vapor-phase conversion of ScCl<sub>3</sub> to Sc(CH<sub>3</sub>C(O)O)Cl<sub>2</sub> by protonolysis with CH<sub>3</sub>C(O)OH (byproduct HCl) by ωB97X-D3(BJ) => Δ‡S at 298 K and 1 bar (singlet PES, referenced to separated reactants) -166.3 J/(mol K), ΔZPVE from the separated reactants to the singlet TS -10.1 kJ mol⁻¹
Ru<sub>2</sub>Al<sub>3</sub> (space group No. 139), Cr diffusing by the vacancy mechanism, Ru sublattice, paired with V_Ru, rich limits at the elemental references or the onset of spontaneous vacancy formation, other compounds not considered by r2SCAN (remark: this method missed its lab check; an upper bound; diffusion in real samples may be far faster) => E<sub>a</sub> for diffusion, equilibrium c<sub>v</sub>, Ru-rich 5.71 eV, E<sub>a</sub> for diffusion, equilibrium c<sub>v</sub>, Al-rich 3.80 eV
H transport along the coincidence interface of Cu(111) with TaN(0001) of WC type, Ta-terminated, lattices matched 4:3 by surface cells, in-plane rotation 30°, TaN lattice strained to fit by -0.6% and -0.6% by RPBE (remark: the same calculation in r2SCAN missed its lab check; an idealized interface) => energy of H in the substitutional position above its ground-state configuration there 0.52 eV, interstitial hydrogen energy relative to the most stable hydrogen state there 0.00 eV
CH<sub>3</sub>CHI adsorbed on Ru(0001) already carrying 4.9 I adatoms per square nanometre, supercell area of 1.02 nm² by optB88-vdW//rev-vdW-DF2 (remark: the same calculation in rev-vdW-DF2 missed its lab check on clean surfaces) => formation energy taking CH<sub>4</sub>(g), HI(g) and H<sub>2</sub>(g) as reference states 1.17 eV, adsorption energy difference from the bare surface (positive if weaker) -0.83 eV
a shorted capacitor of polar (Pca21) Hf0.5Zr0.5O2 (111) between Ir(111) electrodes, 6 cation planes thick, ordered alloy, fcc Ir strained to fit the film, abrupt single-domain model, polarization counted from cubic fluorite, polarized from bottom to top, with one O vacancy just under cation plane 2 from the bottom (by its place in the cubic fluorite), on a site that is threefold in the bulk, one per 45 Å², neutral cell, planes counted from the interface that the polarization points away from by r2SCAN+rVV10 (remark: not checked against measurements; the defect may be spread over several sites) => out-of-plane polar cation–anion displacement in cation layer 1 -0.19 Å, out-of-plane polar cation–anion displacement in cation layer 2 0.17 Å, out-of-plane polar cation–anion displacement in cation layer 3 0.17 Å, out-of-plane polar cation–anion displacement in cation layer 4 0.19 Å, out-of-plane polar cation–anion displacement in cation layer 5 0.18 Å, out-of-plane polar cation–anion displacement in cation layer 6 0.25 Å
gallium monophosphide (GaP) (space group No. 216), Si substituting for P at the Ga core of the Lomer edge dislocation, Burgers vector 1/2⟨110⟩, line along ⟨110⟩, glide plane (001), core structure: 5/7 ring, one defect per 15.4 Å of line by HSE06 on r2SCAN geometries (remark: the same calculation in r2SCAN missed its lab check in Si; includes the potential of a charged line, which depends on the cell; the crystal between the cell's cores is strongly sheared) => binding energy to the dislocation (positive = attractive) at a Fermi level 0.5 eV above the VBM 0.98 eV, binding energy to the dislocation (positive = attractive) at a Fermi level 1.59 eV above the VBM 0.55 eV
Sr-substituted polar orthorhombic HfO<sub>2</sub> with Sr on 3.12% of cation sites and 1.56% of the O sites vacant to compensate it, (001)-oriented film at +2% epitaxial strain, biaxial, one Hf<sub>31</sub>SrO<sub>63</sub> special quasirandom structure, uniform switching through the Pbcm phase, oxygen ions passing through the cation planes by r2SCAN (remark: the same calculation in r2SCAN+rVV10 missed its lab check; real films switch at far lower fields) => E<sub>c</sub>,int from the path's maximum slope, forward direction 18.2 MV/cm, intrinsic coercive field from the maximum slope of the switching path, backward 18.1 MV/cm
a free-standing (100) film of 6 cation layers cut from cubic (fluorite, Fm-3m) CeO2, with 1 × (3 O replaced by 2 N) on each face per 29 Å² cell by r2SCAN+rVV10 (remark: not checked against measurements; the k-mesh can miss a band edge) => IP (average of both sides) 4.90 eV, electron affinity averaged over both surfaces 3.35 eV, calculated band gap (counting any surface states) 1.5 eV
monolayer MoSe2 on a polar monolayer of α-In2Se3-type In2S3, 2×2 on √3×√3 cells, rotated by 30°, the polar layer strained to fit, as the polar layer's dipole switches from away from MoSe2 to toward it by rev-vdW-DF2 (remark: not checked against measurements; rough, as the gap is nearly or fully closed; sensitive to the choice of valence shells) => energy difference per unit area (final minus initial) 1.13 meV Å⁻²
β-Si<sub>3</sub>N<sub>4</sub>(0001) (6.0 NH<sub>2</sub>/nm², 6.0 NH/nm²), O atom (in a molecule with no bond to the surface; bonded to C and Si; one of 3 alike) of intact adsorbed (3-aminopropyl)triethoxysilane, surface concentration Γ = 0.67 nm⁻² by r2SCAN+rVV10 => O-C bond distance 1.43 Å, O-Si bond distance 1.63 Å, z − z(top heavy atom of the adsorbate-free surface) 2.7 Å
initially clean Mo(100) with 1.3 F atoms added per nm², recoil ejection of F from the surface, one trajectory with 5.767 eV imparted along the outward normal to the topmost atom, F, held to the surface by 2 F-Mo bonds, 0.79 nm² surface cell at 0 K by r2SCAN molecular dynamics (remark: the fragment may still share charge with the slab where its flight was stopped) => kinetic energy of the fluorine atom's motion normal to the surface at 7.25 fs into the trajectory 4.79 eV, kinetic energy of the fluorine atom's motion normal to the surface at 15.54 fs into the trajectory 3.44 eV, kinetic energy of the fluorine atom's motion normal to the surface at 23.63 fs into the trajectory 2.55 eV, kinetic energy of the fluorine atom's motion normal to the surface at 35.03 fs into the trajectory 1.83 eV, kinetic energy of the fluorine atom's motion normal to the surface at 48.22 fs into the trajectory 1.47 eV
aluminum interfacial diffusion at the coincidence-lattice interface of Rh(111) against Si<sub>3</sub>N<sub>4</sub>(0001) in its β phase, lattices matched 25:3 by surface cells, in-plane rotation 30°, Si<sub>3</sub>N<sub>4</sub> lattice strained to fit by 2% and 2% by PBEsol (remark: the same calculation in r2SCAN missed its lab check; an idealized interface) => activation enthalpy of diffusion in the [-101] direction, including any defect formation enthalpy 2.68 eV, activation enthalpy of diffusion in the [1-21] direction, including any defect formation enthalpy 2.68 eV, activation energy difference relative to bulk diffusion, along the easiest direction -1.13 eV, E<sub>a</sub>,gb(min) − E<sub>a</sub>,bulk + ΔE<sub>seg</sub> -1.52 eV